Simulation summary

With LAK on r²SCAN geometries, we obtain for an O atom (bonded to 2 In and 1 Ga; 3.41 Å from the defect) at an O vacancy holding two H (charge +2; as one H on metal and a hydroxyl; the missing O was bonded to 2 Ga; nearest metals Ga at 1.8 Å, Ga at 2.0 Å, Ga at 2.7 Å, In at 3.3 Å and In at 3.5 Å) in amorphous In-Ga oxide (In:Ga = 1:2) (remark: such values missed their lab check; a learned potential made the glass) a nuclear quadrupole coupling constant C_Q of ¹⁷O of 5.26 MHz.
Calculations on an O atom (bonded to 1 Ga and 2 Zn; to 1 Ga and 3 Zn without the defect; 3.05 Å from the defect) at an O vacancy holding one H (charge -1; as H on metal; the missing O was bonded to 2 Ga and 2 Zn; nearest metals Ga at 1.6 Å, Ga at 2.1 Å, Zn at 2.4 Å, Zn at 3.3 Å and Zn at 3.4 Å) in amorphous ternary oxide containing gallium and zinc in a mole ratio of 2 to 1 with LAK on r²SCAN geometries (remark: such values missed their lab check; a learned potential made the glass; metals trap two of the electrons; includes a lasting rearrangement of the glass) yield a nuclear quadrupole coupling constant C_Q of ¹⁷O of 3.75 MHz.
With LAK on r²SCAN geometries, we obtain for an O atom (bonded to 1 In and 2 Ga; 2.98 Å from the defect) at interstitial H (charge +1; as a hydroxyl; nearest metals Ga at 2.6 Å, Zn at 2.6 Å, In at 2.7 Å, In at 2.7 Å and In at 2.7 Å) in amorphous In-Ga-Zn-O (In:Ga:Zn = 2:3:1) (remark: such values missed their lab check; a learned potential made the glass; the structure isn't a minimum in HSE06; includes a lasting rearrangement of the glass) a nuclear quadrupole coupling constant C_Q of ¹⁷O of 4.98 MHz.
With LAK on r²SCAN geometries, we obtain for an O atom (bonded to 3 Ga; 3.39 Å from the defect) at an O vacancy (charge 0; the missing O was bonded to 4 Ga; nearest metals Ga at 1.9 Å, Ga at 1.9 Å, Ga at 2.4 Å, Ga at 2.8 Å and Ga at 3.1 Å) in amorphous ternary oxide containing indium and gallium in a mole ratio of 1 to 5 (remark: such values missed their lab check; a learned potential made the glass; includes a lasting rearrangement of the glass) a nuclear quadrupole coupling constant C_Q of ¹⁷O of 2.94 MHz.